SrPdIn₄ (P2₁/m), Au_Pd defect, sublattice concentration 1/4 by SOGGA → DOS within ~0.4 eV of EF 0.378 states/eV per atom
In₇GaSe₈, Vac_In× defect (site 1 of 3) in a sheet, simulation box of 32 atoms by HSE06 (remark: doubtful) → E_vac − EF 5.6 eV
HfPdZn2 (F-43m), neutral Zn vacancy (next to 4 Pd and 4 Zn), 32-atom cell by r²SCAN → average outward displacement of the defect's nearest neighbors -0.041 angstrom, maximum host-atom displacement Δr_max 0.048 angstrom
Mg₃Hg₂Se₅ (I4̄m2) by r²SCAN → calculated widest band gap in the vicinity of the Fermi level 0.980 eV, calculated energy separation between the highest filled and lowest empty states 0.980 eV
(001) Ag₂Zn₃Ga₂ surface (C2/m), 6.5 Å slab by AM05 → DOS within ~0.2 eV of EF 0.322 states/eV per atom
(101̄0) MgRuAs surface (P6̄2m), 5.8 Å slab by HSE12 → E_vac − EF 4.0 eV
zinc-blende CdSe (F-43m), (110) surface, 4.3 Å film by PBE0@PBE → CBM depth below vacuum 3.3 eV [expt.: CdSe (P63mc): electron affinity 4.95 eV (approximate value)]
CoPt5 (P-62m), (10-10) surface, 4.1 Å film by r²SCAN (remark: doubtful) → DOS within ~0.2 eV of EF 1.047 states/eV per atom, spin polarisation near the Fermi level -29.74 %
TaIr (Pmma) by SG4 → DOS within ~0.4 eV of EF 0.770 states/eV per atom
InGeS3, Zn substituting for In in a sheet, 1 in 8 by r²SCAN → calculated energy separation between the highest filled and lowest empty states 0.000 eV
FeIr2Al4 (P4/mmm) by r²SCAN → lattice parameter along the a axis 5.836 angstrom, c 5.848 angstrom, volumetric mass density 9.141 g/cc, mean nearest-neighbour (NN) spacing 2.503 angstrom, average bond length from Fe to its 8 closest atoms 2.483 angstrom
(100) La₂YSb₂ surface (P4/mbm), 12.5 Å slab by optPBE-vdW → DOS within ~0.2 eV of EF 1.271 states/eV per atom
Y3GaSe6 (Cmc21) by PBEsol (remark: doubtful) → conduction-band effective mass 0.66 m₀
TaO₂I (Cmcm) by r2SCAN+D3(BJ) → hole effective mass (harmonic mean over directions) 0.776 m₀
MgMoF₆ (C2/m), S_F defect (site 1 of 2), sublattice concentration 1/24 by r2SCAN+D3(BJ) → substitutional energy 4.1 eV
(110) Ti₂RuNiSb₂ surface (I4̄2d), 10.6 Å slab by r²SCAN → CBM depth below vacuum 4.1 eV
Sr₂Ru₂O₇ (I4₁/amd), N_O defect (next to 4 Sr), sublattice concentration 1/28 by r²SCAN (remark: doubtful) → net spin magnetic moment per cell 25 μB
Ga4BAs3Sb2 (R3m), (11-20) surface, 8.0 Å film by HSE06 → calculated band gap 1.1 eV
Ti₂TaNbC₂ (P3m1) by r2SCAN+D3(BJ)+SOC → DOS within ~0.4 eV of EF 0.654 states/eV per atom
Ca₃Pd₇Ag₂ (C2/m), Vac_Ca× defect (16-fold site), simulation box of 36 atoms by AM05 → DOS within ~0.4 eV of EF 0.490 states/eV per atom
(112̄0) RbLaSe₂ surface (R3̄m), 13.2 Å slab by HSEsol → calculated band gap 2.8 eV
Ti₃NbC₂N₂ (R3m) by HSE06 (remark: doubtful: it includes the strain energy of another functional's geometry) → E_f -1.3 eV/atom
Ag7Al3 (Pmm2), (110) surface, 9.4 Å film by PBEsol → E_vac − EF 4.6 eV
Cs₅Nb₂S₄Cl₉ (Immm), I_Cl defect (site 2 of 3), sublattice concentration 1/18 by SG4 → calculated widest band gap in the vicinity of the Fermi level 1.833 eV, calculated energy separation between the highest filled and lowest empty states 1.833 eV